DFT results

Within r2SCAN+rVV10, the reaction PH3(g) → PH2* + H* (dissociative adsorption; PH2 goes to the Si atom and H to the Ge atom) at two neighbouring rebonded atoms at a step's foot (bare Si and bare Ge) on otherwise H-covered Si(001)-(2×1) with SB steps (rebonded) (4.73 nm² slab cell) is found to have a new P-Si bond length in the product of 2.27 Å and a new H-Ge bond length in the product of 1.54 Å. Within r2SCAN+rVV10, the reaction PH3(g) → PH2* + H* (dissociative adsorption) at the two atoms of one dimer (bare Si and bare Si) on clean Si(001)-2×1, with one Sn atom in the nearest like top site that isn't bonded to the site (2.36 nm² cell) is found to have a new P-Si bond length in the product of 2.27 Å and a new H-Si bond length in the product of 1.49 Å.